DFT results

gas-phase dissociative electron attachment e⁻ + SiMe2I → SiMeI⁻ + CH3; ωB97M-V//ωB97X-D3(BJ) (remark: not checked against measurements); Eth (thermochemical, 0 K): 1.22 eV
ion-pair production in the gas phase (e + WFCl → WF⁺ + Cl⁻ + e); CCSD(T)//ωB97X-D3(BJ) (remark: not checked against measurements; a ground state's spin is unsure); Eth (thermochemical, 0 K): 9.30 eV
gas-phase dissociative ionization e⁻ + ZnEt(OtBu) → Zn(OtBu) + C2H5⁺ + 2 e⁻; r²SCAN-D4//ωB97X-D3(BJ) (remark: not checked against measurements); Eth (thermochemical, 0 K): 11.01 eV
dissociative ionization of gaseous IrH(CO)4 into Ir(CO)4 + H⁺ + 2 e⁻ by electron impact; r²SCAN-D4//ωB97X-D3(BJ) (remark: not checked against measurements); Eth (thermochemical, 0 K): 16.63 eV
the gas-phase dissociative ionization e⁻ + MnO3Cl → MnO3 + Cl⁺ + 2 e⁻; CCSD(T)//ωB97X-D3(BJ) (remark: not checked against measurements; some of this molecule's thresholds have a large triples correction; spin-contaminated); Eth (thermochemical, 0 K): 15.96 eV
F-loss channel forming GeFBr⁻ in DEA to gaseous GeF2Br; B2GP-PLYP-D3(BJ)//ωB97X-D3(BJ) (remark: not checked against measurements); Eth (thermochemical, 0 K): 1.90 eV
the gas-phase dissociative ionization e⁻ + C2HCl3 → CCl2CCl⁺ + H + 2 e⁻, parent molecule: trichloroethylene; B2GP-PLYP-D3(BJ)//ωB97X-D3(BJ) (remark: this method's mean absolute error is over its lab check's limit); Eth (thermochemical, 0 K): 13.39 eV
gas-phase dissociative ionization e⁻ + GeMe3(CH2Ph) → GeMe2(CH2Ph) + CH3⁺ + 2 e⁻; ωB97M-V//ωB97X-D3(BJ) (remark: not checked against measurements); Eth (thermochemical, 0 K): 13.16 eV
gas-phase dissociative electron attachment e⁻ + AuMe(CO) → AuMe⁻ + CO; ωB97M-V//ωB97X-D3(BJ) (remark: not checked against measurements); Eth (thermochemical, 0 K): 0.86 eV
F-atom loss on electron ionization of gaseous C2F5CN (products: CF3CFCN⁺ + F + 2 e⁻), parent molecule: pentafluoropropionitrile; r²SCAN-D4//ωB97X-D3(BJ); Eth (thermochemical, 0 K): 14.58 eV
gas-phase CH3⁺ formation via e⁻ + CH3CF2 → CF2 + CH3⁺ + 2e⁻, parent molecule: 1,1-difluoroethyl radical; CCSD(T)//ωB97X-D3(BJ) (remark: not checked against measurements); Eth (thermochemical, 0 K): 12.28 eV
gas-phase dissociative electron attachment e⁻ + InH2Me → InH2⁻ + CH3; r²SCAN-D4//ωB97X-D3(BJ) (remark: not checked against measurements); Eth (thermochemical, 0 K): 1.15 eV
ion-pair production in the gas phase (e + SnH2Br2 → SnH2Br⁺ + Br⁻ + e); CCSD(T)//ωB97X-D3(BJ) (remark: not checked against measurements); Eth (thermochemical, 0 K): 7.77 eV
gas-phase ion-pair formation e⁻ + GeH2(OMe)2 → GeH(OMe)2⁺ + H⁻ + e⁻; r²SCAN-D4//ωB97X-D3(BJ) (remark: not checked against measurements); Eth (thermochemical, 0 K): 9.79 eV
gas-phase dissociative ionization e⁻ + AlMe(nPr) → Al(nPr)⁺ + CH3 + 2 e⁻; r²SCAN-D4//ωB97X-D3(BJ) (remark: not checked against measurements); Eth (thermochemical, 0 K): 9.14 eV
Cl-loss channel forming WF2Cl⁻ in DEA to gaseous WF2Cl2; r²SCAN-D4//ωB97X-D3(BJ) (remark: not checked against measurements); Eth (thermochemical, 0 K): 2.68 eV
the gas-phase dissociative ionization e⁻ + SiF2Cl → SiF2⁺ + Cl + 2 e⁻; ωB97M-V//ωB97X-D3(BJ) (remark: not checked against measurements); Eth (thermochemical, 0 K): 13.26 eV
the gas-phase dissociative ionization e⁻ + RuI(CO) → Ru(CO) + I⁺ + 2 e⁻; PBE0-D3(BJ)//ωB97X-D3(BJ) (remark: not checked against measurements; includes a large, rough spin-orbit shift; a ground state's spin is unsure); Eth (thermochemical, 0 K): 12.88 eV
gas-phase ion-pair formation e⁻ + SnCl3(NMe2) → SnCl3⁻ + NMe2⁺ + e⁻; B2GP-PLYP-D3(BJ)//ωB97X-D3(BJ) (remark: not checked against measurements; a ground state's spin is unsure; the ion is taken intact, though it has a lower isomer); Eth (thermochemical, 0 K): 7.21 eV
gas-phase dissociative ionization e⁻ + InMe(CF3) → InMe + CF3⁺ + 2 e⁻; r²SCAN-D4//ωB97X-D3(BJ) (remark: not checked against measurements); Eth (thermochemical, 0 K): 10.31 eV
the gas-phase dissociative ionization e⁻ + C2F2 → C2F⁺ + F + 2 e⁻, parent molecule: difluoroacetylene; ωB97M-V//ωB97X-D3(BJ); Eth (thermochemical, 0 K): 16.37 eV
gas-phase NH2⁺ formation via e⁻ + RuF3(NH2) → RuF3 + NH2⁺ + 2e⁻; PBE0-D3(BJ)//ωB97X-D3(BJ) (remark: not checked against measurements; a ground state's spin is unsure); Eth (thermochemical, 0 K): 13.58 eV
gas-phase dissociative ionization e⁻ + ZnMe(SMe) → ZnMe⁺ + SMe + 2 e⁻; CCSD(T)//ωB97X-D3(BJ) (remark: not checked against measurements); Eth (thermochemical, 0 K): 10.72 eV
gas-phase dissociative ionization e⁻ + Hdmap → dmap + H⁺ + 2 e⁻, parent molecule: 1-dimethylamino-2-propanol, dmap: 1-dimethylamino-2-propoxyl radical; ωB97M-V//ωB97X-D3(BJ); Eth (thermochemical, 0 K): 17.89 eV
the gas-phase dissociative ionization e⁻ + VO2F → VOF⁺ + O + 2 e⁻; ωB97M-V//ωB97X-D3(BJ) (remark: not checked against measurements; unsure, as CCSD(T) disagrees); Eth (thermochemical, 0 K): 13.97 eV
gas-phase dissociative electron attachment e⁻ + SiF2(OiPr) → SiF(OiPr) + F⁻; CCSD(T)//ωB97X-D3(BJ) (remark: not checked against measurements); Eth (thermochemical, 0 K): 1.15 eV
gas-phase dissociative electron attachment e⁻ + FeCp → Fe + Cp⁻; CCSD(T)//ωB97X-D3(BJ) (remark: not checked against measurements; a ground state's spin is unsure); Eth (thermochemical, 0 K): 0.91 eV
gas-phase dissociative electron attachment e⁻ + TaCl5(NHMe2) → TaCl4(NHMe2)⁻ + Cl; ωB97M-V//ωB97X-D3(BJ) (remark: not checked against measurements); Eth (thermochemical, 0 K): 1.98 eV
the gas-phase ion-pair formation e⁻ + GeCl3Br → GeCl3⁺ + Br⁻ + e⁻; PBE0-D3(BJ)//ωB97X-D3(BJ) (remark: not checked against measurements); Eth (thermochemical, 0 K): 8.42 eV
dissociative ionization of gaseous IrHCl2 into IrCl2 + H⁺ + 2 e⁻ by electron impact; PBE0-D3(BJ)//ωB97X-D3(BJ) (remark: not checked against measurements); Eth (thermochemical, 0 K): 16.33 eV
the gas-phase dissociative electron attachment e⁻ + VO(OH)3 → VO(OH)2⁻ + OH; ωB97M-V//ωB97X-D3(BJ) (remark: not checked against measurements; unsure, as CCSD(T) disagrees); Eth (thermochemical, 0 K): 2.48 eV
gas-phase dissociative ionization e⁻ + ZnMe2(PMe3) → ZnMe(PMe3) + CH3⁺ + 2 e⁻; ωB97M-V//ωB97X-D3(BJ) (remark: not checked against measurements); Eth (thermochemical, 0 K): 12.90 eV